| formula | space group | system | functional | remark | result |
|---|---|---|---|---|---|
| Hg3Zn3SeTe5 | Pm | Au substituting for Hg (site 3 of 3), 1 in 6 | r²SCANh | doubtful | total spin moment per cell 0.000 μ_B; highest spin magnetic moment among all atomic sites 0.000 μ_B |
| Cu2Si2Zr(100) surface | I4/mmm | film 11.2 angstroms in thickness | hybrid DFT (HSE06) | - | E_vac − E_F 4.70 eV |
| ScTi2Zn6(10-10) surface | P6/mmm | film 12.7 angstroms in thickness | DFT (r2SCAN) | - | electronic density of states near the Fermi level (within about 0.2 eV) 0.936 states/eV per atom |
| H8CdCuO4Cl4 | P-1 | S substituting for O (2-fold site), 1 in 8 | DFT (PBEsol) | - | length of lattice vector a 3.946 Å; b 7.241 Å; lattice constant c 8.620 Å; ⟨d⟩ from the doped site to its 2 NNs 1.377 Å; relative change in mean atomic volume 5.450 % |
| Mg3Rh2RuSn3(10-10) surface | P-62m | film 19.5 angstroms in thickness | DFT (r2SCAN) | - | E_vac − E_F 4.24 eV |
| CaCuO2 | Cmmm | - | HSE12s+SOC | - | electronic density of states near the Fermi level (within about 0.4 eV) 0.146 states/eV per atom |
| Bi2OS2 | Cmc21 | neutral missing S atom (v(S)) (3-fold site), 30-atom supercell, elemental reference states | optB88-vdW | doubtful: it includes the strain energy of another functional's geometry | defect formation enthalpy ΔH_f 1.89 eV |
| AgLa2Si | P21/m | neutral Si self-interstitial (Si(i)), 32-atom supercell, elemental reference states | SevenNet-0 (machine-learned potential) | - | defect formation enthalpy ΔH_f -0.19 eV |